Compound	Space group	Theory	Remark	ΔH_mix relative to Pb₂HgO₂Cl₂ (C2/m) and Sn₂HgO₂Cl₂ (C2/m) [meV/atom]
SnPbHgO₂Cl₂	Cm, no. 8	MACE-MPA-0 (machine-learned potential)	doubtful: the cell and its end members may not have kept one structure	-4.746